1. LaTaSi (space group P4/nmm): DFT-PBEsol volume 22.2 Å³/atom
2. ScZrN2 (space group P4/mmm, No. 123): DFT-PBEsol volume 11.4 Å³/atom